First-principles data

O-site vacancy near the SiO2 (nitrided)/SiC (4H, polar faces) interface, in amorphous SiO2, 3.9 Å from interface 1 (nitrided SiO2 on Si-face 4H-SiC(0001)), site bonded to 2 Si | HSE06 (remark: one site in one model) | M_tot (spin) for charge state +2 0.00 μ_B | d(Si–Si), shortest across the vacancy in the +2 charge state 4.10 Å